Computed values

| crystal | case | method | remark | result |
|---|---|---|---|---|
| low-density a-InGaZnO4 model with ρ = 5.53 g·cm⁻³ | defect-free | HSE06 ΔSCF on r2SCAN geometries | such values missed their lab check; a learned potential made the glass | change in the mean binding-energy difference O 1s less Ga 2p (relative to crystalline β-Ga2O3, mean over 8 quenched samples) -0.27 eV; change in the mean binding-energy difference O 1s less Ga 2p (relative to crystalline β-Ga2O3, lowest of 8 quenched samples) -0.38 eV; change in the mean binding-energy difference O 1s less Ga 2p (relative to crystalline β-Ga2O3, highest of 8 quenched samples) -0.19 eV; 1σ of Δ⟨E_B(O 1s) − E_B(Ga 2p)⟩ over 8 quenched samples 0.07 eV; change in the mean binding-energy difference O 1s less In 3d (relative to crystalline In2O3, mean over 8 quenched samples) 0.15 eV; change in the mean binding-energy difference O 1s less In 3d (relative to crystalline In2O3, lowest of 8 quenched samples) -0.03 eV |
| α-cristobalite SiO2(101) with 4.9 F per nm² | reaction Si* + F* + HBr(g) → SiBr* + HF(g) at a top Si atom (originally bonded to 3 O and 1 F), 1.63 nm² cell | r2SCAN+rVV10 | not checked against measurements | reaction energy for uptake of the ligand 0.61 eV |